First-principles data

| formula | symmetry | functional | result |
|---|---|---|---|
| L12 Cu3Zn | - | r2SCAN meta-GGA | states at the Fermi level per eV per atom of its element (Cu 3d) 0.094; states at the Fermi level per eV per atom of its element (Zn 3d) 0.006 |
| CaAgGa | C2/m | r2SCAN meta-GGA | states at the Fermi level per eV per atom of its element (Ca 3d) 0.38; states at the Fermi level per eV per atom of its element (Ag 4d) 0.044; states at the Fermi level per eV per atom of its element (Ga 4s) 0.036; states at the Fermi level per eV per atom of its element (Ga 4p) 0.49 |
| Sc3Ir4Al8 | Fm-3m | r2SCAN meta-GGA | states at the Fermi level per eV per atom of its element (Sc 3d) 0.95; states at the Fermi level per eV per atom of its element (Ir 5d) 0.31; states at the Fermi level per eV per atom of its element (Al 3p) 0.26 |
| tetragonal O4Pd2Pr | I4_1/a | r2SCAN meta-GGA | states at the Fermi level per eV per atom of its element (Pr 5d) 0.055; states at the Fermi level per eV per atom of its element (Pd 4d) 1.03; states at the Fermi level per eV per atom of its element (O 2p) 0.38 |